Simulation summary

Calculations on CrPt12Zn3 (space group No. 123) ((001)-plane biaxial strain: -1%) with PBEsol+DMFT yield a maximum dynamically screened moment of a d shell in the paramagnetic state of 3.365 Bohr magnetons and a largest instantaneous d-electron local moment of 3.653 Bohr magnetons.

Calculations on scandium dioxide (space group No. 136) with r2SCAN+rVV10 yield a cell volume per atom of 12.5 Å^3/atom.

With TM, we obtain for Sc6Ru3Rh2 (space group No. 71) an electronic DOS in a window of about ±0.4 eV centered on the Fermi energy of 0.573 states/eV per atom.

Calculations on La4VP2Se (space group No. 10) with HSE06 (remark: not the ground state) yield an electronic DOS in a window of about ±0.2 eV centered on the Fermi energy of 0.383 states/eV per atom, a spin polarisation of the electronic states near the Fermi level of 10.73 %, a VRH shear modulus G of 28.91 GPa, a Hill-averaged Young's modulus of 74.74 GPa, a largest local magnetic moment (spin contribution) of 3.467 Bohr magnetons and a Poisson's ratio from the Hill-averaged bulk and shear moduli of 0.293.

Calculations on Y2BiO2 (space group No. 139) (+2.4% axial strain in the [100] direction) with MACE-MPA-0 (machine-learned potential) yield an E_strained − E_unstrained of 2.387 meV atom⁻¹ and a uniaxial stress σ (positive in tension) of 1.594 GPa.

With HSE06, we obtain for MoPt2Cd (space group No. 123) (keeping the CrPt2Cd lattice) an electronic DOS in a window of about ±0.4 eV centered on the Fermi energy of 0.479 states/eV per atom.

Calculations on PdCu2Al3 (space group No. 123) with EAM (force field) (remark: doubtful: it relaxed to a cell whose proportions differ from the given one's by over 8%) yield a lowest q = 0 optical phonon frequency ν_opt (minus sign if imaginary) of 90.78 cm⁻¹.

Calculations on W2Mn4GeSi (space group No. 123) with r²SCAN yield a heat of formation of 0.07 eV per atom.